According to PBEsol, V_Ta^{0} (8-fold site) in Ta5BGe3 in #193 (relative to the pure elements, supercell of 36 atoms) has a formation energy of 0.88 eV.